Simulation summary

Compound	Symmetry	System	Method	Remark	Result
monoclinic CaSr2BaSe4	P2/m	uniaxially strained by -2% along [100]	DFT-HSE06	without LO-TO splitting	highest Γ-point phonon frequency 188 cm-1
tetragonal CdZnHf2	P4/mmm	-	DFT-PBEsol	without LO-TO splitting	highest Γ-point phonon frequency 184 cm-1
Be3N2	P63/mmc	-	AK13	-	mean electronic dielectric constant ε∞ 4.447; long-wavelength index of refraction (isotropic average) 2.109; double refraction (ne − no) 0.135
hexagonal SnZnZr4C2	P-6m2	-	DFT-PBEsol	-	electronic DOS in a window of about ±0.2 eV centered on the Fermi energy 0.566 states/eV per atom; Hill shear modulus 63.32 GPa; aggregate Young's modulus Y (VRH) 163.0 GPa; C11 245.5 GPa; C12 88.28 GPa; C13 69.03 GPa
quaternary Heusler MnCoNiSn	F-43m	-	MACE-MPA-0 (machine-learned potential)	-	frequency of the lowest Γ-point optical mode (negative values denote imaginary frequencies) 171.1 cm-1
orthorhombic RuHf2N3	Immm	-	DFT-r2SCAN	-	formation enthalpy -1.19 eV/atom
orthorhombic InB3Sb2As2	Amm2	ε_biax = -3% in the (001) plane	DFT-r2SCAN	-	electronic DOS in a window of about ±0.2 eV centered on the Fermi energy 0.182 states/eV per atom; energy relative to the unstrained structure 17.63 meV atom⁻¹; mean biaxial stress (tension positive) -5.189 GPa
Sr4Mn4Sn3Ge	I4mm	-	DFT (LDA)	not the ground state	net spin moment 1.14 μ_B/atom
Hf3ZrO8	P1	-	DFT (LDA)	doubtful: it includes the strain energy of another functional's geometry	formation enthalpy -3.97 eV/atom
trigonal TiZr2Se3Te3	P3m1	-	r²SCAN+rVV10	-	bulk modulus B0 31 GPa
Ga3N2As	P3m1	-1% biaxial strain in the (10-10) plane	PBEsol+D3(BJ)	-	electronic DOS in a window of about ±0.4 eV centered on the Fermi energy 0.097 states/eV per atom
cubic InAuLaSr	F-43m	-	PET-MAD-S 1.6 (machine-learned potential)	-	formation enthalpy -0.66 eV/atom